Computed values

When hexagonal MgRh₆As₄(112̄2) [P6̄m2] is calculated with r²SCAN, the surface energy per unit area is 1.2 J/m².

We ran r²SCAN on the (111) surface of NbMnCo4 [F-43m] and found that its surface energy per unit area is 2.7 J/m².

We ran Boltzmann equation in PET-MAD, on a structure that the potential relaxed and DFT didn't on rhombohedral NaSn₃SbTe₅ [R3m] (temperature: 300) and found that its average κL at 300 K (MLIP, BTE) is 0.79 W/m-K, its largest principal value of the lattice thermal conductivity tensor at 300 K (machine learning interatomic potential, phonon BTE) is 0.93 W/m-K, its lattice thermal conductivity along the least conductive direction at 300 K (BTE, machine-learned potential) is 0.51 W/m-K, its ratio of maximum to minimum directional lattice thermal conductivity at 300 K from the Boltzmann transport equation with a machine learning interatomic potential is 1.83, its directionally averaged lattice thermal conductivity κL of the isotopically pure crystal at 300 K from the phonon BTE with an ML potential is 0.79 W/m-K and its mean relative phonon linewidth at 300 K (BTE, machine-learning potential) is 5.62 %.

When cubic Zr₃SnO₈ [P4̄3m] is calculated with G0W0 from r²SCAN (with r²SCAN's spin-orbit coupling added), the calculated min. direct gap (G0W0, incl. SOC) is 6.12 eV and the calculated difference between the direct and fundamental band gaps (G0W0+SOC) is 0.05 eV.

We ran strained cells' levels (r²SCAN, without spin-orbit coupling) on rhombohedral LaGaSe₂ [R3̄m] (temperature: 300, bands: hse06, carriers: electrons, doping: 19) and found that its electron DP constant is 3.1 eV.

When kesterite-type CZGeS (temperature: 300, bands: hse06, carriers: electrons, doping: 19) is calculated with strained cells' stresses (r²SCAN), the longitudinal modulus used as AMSET input is 133 GPa.

When rhombohedral Rb₂AuCd [R3m] is calculated with Ziman's formula (on r²SCAN's electron-phonon coupling, with PBEsol's spin-orbit correction), the (1/ρ)(dρ/dT) of the phonon-limited resistivity at 300 K in r2SCAN with any SOC correction is 0.338 % per K.

We ran r²SCAN on monoclinic Sc₂GeO₅ [C2/c] and found that its modulus of elasticity in shear is 67 GPa and its modulus of elasticity in tension is 176.5 GPa.

When cristobalite-type boron orthophosphate [I4̄] is calculated with r²SCAN0, the calculated direct band gap is 11.02 eV, the volumetric mass density is 2.81 g/cm^3 and the decomposition energy ΔEd (compound minus competing phases) is -200 meV atom⁻¹. When it is measured, the density is 2.76 g/cm³ (high-cristobalite type, flotation).

When tetragonal Ho₅CuS₄(310) [I4/m] is calculated with r²SCAN, the E_vac − EF is 2.9 eV.

When tetragonal chromium orthoniobate [I4₁md] is calculated with r²SCAN+U, the volumetric mass density is 5.30 g/cm^3 and the decomposition energy ΔEd (compound minus competing phases) is 8 meV atom⁻¹.

We ran r²SCAN on cubic PtGaSn [F4̄3m] and found that its modulus of elasticity in shear is 28 GPa and its modulus of elasticity in tension is 78 GPa.